DFT results

## IrRuSrGe₂ (space group No. 119)
r2SCAN meta-GGA results
shortest Ir–Ge distance: 2.44 Å
shortest Ru–Ge distance: 2.44 Å
shortest Sr–Ge distance: 3.34 Å

## Cr₂AgO₆ (space group No. 2)
r²SCAN+U results
shortest Cr–O distance: 1.60 Å
shortest Ag–O distance: 2.27 Å

## Sr3AgSn3 (space group C2/m)
r2SCAN meta-GGA results
shortest Ag–Sn distance: 2.86 Å
distance between nearest tin atoms: 2.92 Å
shortest Sr–Sn distance: 3.41 Å

## Cu₃RhSr₂Ge₄ (space group No. 115)
r2SCAN meta-GGA results
shortest Cu–Ge distance: 2.48 Å
shortest Rh–Ge distance: 2.48 Å
shortest Sr–Cu distance: 3.25 Å

## Al₂PtBr₄Cl₄ (space group No. 12)
r²SCAN+rVV10 results
shortest Al–Cl distance: 2.09 Å
shortest Al–Br distance: 2.38 Å
shortest Pt–Br distance: 2.45 Å

## Ga₂MgTe₂Se₂ (space group No. 5)
r²SCAN+rVV10 results
shortest Ga–Se distance: 2.43 Å
shortest Mg–Se distance: 2.59 Å
shortest Ga–Te distance: 2.61 Å

## AuCoSc₂C (space group No. 123)
r2SCAN meta-GGA results
shortest Co–C distance: 1.80 Å
shortest Sc–C distance: 2.30 Å
shortest Sc–Au distance: 2.93 Å

## Sc2Te3 (space group R-3)
r²SCAN+rVV10 results
shortest Sc–Te distance: 2.90 Å

## CrFeB (space group P-62m)
r2SCAN meta-GGA results
shortest Fe–B distance: 2.05 Å
shortest Cr–B distance: 2.26 Å

## In₄Ru₂YCa (space group No. 38)
r2SCAN meta-GGA results
shortest Ru–In distance: 2.74 Å
shortest Ca–Ru distance: 2.91 Å
shortest Y–Ru distance: 2.93 Å

## CsInThCl6 (space group P-31c)
r²SCAN+rVV10 results
shortest Th–Cl distance: 2.69 Å
shortest In–Cl distance: 3.16 Å
shortest Cs–Cl distance: 3.42 Å

## DyKSiS₄ (space group No. 4)
r2SCAN meta-GGA results
shortest Si–S distance: 2.10 Å
shortest Dy–S distance: 2.77 Å
shortest K–S distance: 3.22 Å

## Zr4CoZn3 (space group P4/mmm)
r2SCAN meta-GGA results
shortest Zr–Co distance: 2.80 Å
shortest Zr–Zn distance: 2.87 Å

## NiNb₃N (space group No. 63)
r2SCAN meta-GGA results
shortest Nb–N distance: 2.16 Å
shortest Nb–Ni distance: 2.54 Å

## BiBa₂Cl (space group No. 166)
r²SCAN+rVV10 results
shortest Ba–Cl distance: 3.40 Å
shortest Ba–Bi distance: 3.44 Å

## GaPd₂Ba₂ (space group No. 15)
r2SCAN meta-GGA results
shortest Pd–Ga distance: 2.62 Å
shortest Ba–Pd distance: 3.23 Å